Cs2SeS2 [Cmc21, no. 36], -2% uniaxial strain along [001]
functional: PBEsol
direction-averaged hole mass m_h (harmonic mean): 2.175 mₑ
E_strain: 0.894 meV per atom
axial stress under uniaxial loading (tensile positive): -0.400 GPa

Hf3Pt2NiSi3 [P3m1]
functional: PBEsol
remark: doubtful
direction-averaged hole mass m_h (harmonic mean): 1.189 mₑ

SnPbAs2 [R3m, no. 160], on the lattice of SnSbAs2
functional: rVV10
mean nearest-neighbour distance: 2.907 Å
mean bond length between the Pb site and its 3 nearest neighbours: 2.983 Å

Ta3W6Mo2 [C2/m, no. 12]
functional: PBEsol
lowest zone-centre optic mode frequency (negative when imaginary): 62.50 cm⁻¹

Al2Ga2N3As [P3m1], -2.4% uniaxial strain along [0001]
functional: r2SCAN
mean transverse strain ε_trans: 0.680 %

B1 zinc(II) sulfide, -2.4% biaxial strain in the (001) plane
functional: BEEF-vdW
D(E) averaged from about 0.2 eV below to about 0.2 eV above E_F: 0.166 states/eV per atom
average Fermi velocity: 3.374 10⁵ m/s
E_strain: 9.167 meV per atom
⟨σ_∥⟩ (tension positive): -3.556 GPa

La3Hg2Sn4 [C2/m]
functional: r2SCAN
Debye temperature from elastic constants: 211.3 K

RhPd3 [Pmmn, no. 59], on the lattice of RhNi3
functional: HSEsol
D(E) averaged from about 0.2 eV below to about 0.2 eV above E_F: 0.915 states/eV per atom